Cu2ZnSiTe4 (I-4), neutral Cu vacancy defect, Cu-rich conditions by r²SCAN+rVV10 → formation enthalpy 0.1 eV
PbSb2Te4 (R-3m), neutral Te vacancy, Te-rich by r²SCAN+rVV10 → formation enthalpy 1.8 eV
HfGeSe3 (Pnma), neutral Se vacancy defect, Se-rich conditions by r²SCAN+rVV10 → formation enthalpy 2.8 eV
h-YInO3, neutral O vacancy defect, O-rich conditions by r2SCAN → formation enthalpy 3.9 eV
MgCd3S4 (P-43m), neutral S vacancy defect, S-rich conditions by r2SCAN → formation enthalpy 3.2 eV
Pb9As4S15 (R3m), neutral S vacancy defect, S-rich conditions by r²SCAN+rVV10 → formation enthalpy 1.8 eV
PdSn3 (Cmce), neutral Sn vacancy defect, Sn-rich conditions by PBEsol → formation enthalpy 0.9 eV
AgMg2AlSe4 (I-42m), neutral Mg vacancy defect, Mg-rich conditions by r²SCAN+rVV10 → formation enthalpy 5.1 eV
AgCuHgGeTe4 (I-4), neutral Cu vacancy defect, Cu-rich conditions by r²SCAN+rVV10 → formation enthalpy 0.3 eV
Ca2Pt2Sn (C2/c), neutral Sn vacancy defect, Sn-rich conditions by r²SCAN+rVV10 → formation enthalpy 2.6 eV
TaNbO4 (I41/a), neutral Nb vacancy, Nb-rich by r2SCAN → formation enthalpy 1.1 eV
Gd3B2N4 (Immm), neutral N vacancy defect, N-rich conditions by r2SCAN → formation enthalpy 3.3 eV